Computed values

SiH4 adsorbed on dried amorphous SiO2, with strained, exposed Si and 1.4 free OH per nm², coverage 0.69 per nm², reacted: split into SiH3 (on O) and H (on Si), 1 Si-H bond opened | r2SCAN+rVV10 (remark: this method missed its lab check; one small patch, and a learned potential made the glass; the surface is metastable, as it has a lower form; other products may be lower) | reactive chemisorption energy, gas-phase reference (negative = exothermic): -1.49 eV